{"formula": "NaCaMn3Si5O14(OH)", "sg": "P-1", "xc": "r2SCAN+U", "average volume per atom [Å3/atom]": 11}
{"formula": "EuMnOsP2", "sg": "I-4m2", "xc": "r²SCAN", "average volume per atom [Å3/atom]": 17}
{"formula": "K3BrCl2", "sg": "P-3m1", "xc": "r2SCAN+rVV10", "average volume per atom [Å3/atom]": 32}
{"formula": "Na3Cd2FeO6", "sg": "C2/m", "xc": "r2SCAN+U", "average volume per atom [Å3/atom]": 12}
{"formula": "Cs2URe3O12", "sg": "R-3m", "xc": "r2SCAN+U", "average volume per atom [Å3/atom]": 16}
{"formula": "HfPt6Sn", "sg": "P4/mmm", "xc": "r²SCAN", "average volume per atom [Å3/atom]": 16}
{"formula": "AgIrF5", "sg": "C2/c", "xc": "r²SCAN", "average volume per atom [Å3/atom]": 15}
{"formula": "PdAu3In3Sn3", "sg": "P3m1", "xc": "r²SCAN", "average volume per atom [Å3/atom]": 23}